r2SCAN meta-GGA run on Ca2MgTeO6 in P21/c finished: C46 = 1.1 GPa
r2SCAN meta-GGA run on Nb5Mo in Cmmm finished: C44 = 8.7 GPa, C55 = 6.0 GPa, C66 = 67.4 GPa